1. BaCoNiAs2 (I-4m2): r²SCAN formation energy -0.71 eV/atom
2. half-Heusler IrTiAs: SCAN+rVV10 formation energy -1.05 eV/atom
3. Sn3MgO4 (Amm2): rVV10 formation energy -1.68 eV/atom
4. HgZnSe2 (R3m): PBEsol formation energy -0.41 eV/atom